{"compound": "(101) face of alpha-cristobalite SiO2 carrying 4.9 hydroxyls per square nanometre as single silanols", "system": "V atom (in C3H8O2V; bonded to 2 O and H, and to O of the surface) of the adsorbed product of the step O-VO(OiPr)2* → O-VHO(OiPr)* + Me2C=O (earlier: VO(OiPr)3 binds at O-H and loses OiPr as iPrOH), adsorption density 0.61 nm⁻²", "method": "PBEsol ΔSCF on r²SCAN+rVV10 geometries", "remark": "not checked against measurements; the product may have lower forms; less sure, as electrons probably drifted into a level that the hole pulls down; less sure for a transition metal in a compound", "core-level V 2p3/2 binding-energy shift (relative to V bonded to 4 O in gaseous VO(OiPr)3) [eV]": 0.27}